Simulation summary

orthorhombic FeNiB2 (Amm2), +1.5% shear strain between [001] and [010] | DFT-r2SCAN | net magnetic moment μ 0.35 μB per atom
tetragonal BaMnSb2 (I4/mmm), +0.5% biaxial strain in the (001) plane | DFT-HSE06 | net magnetic moment μ 0.00 μB per atom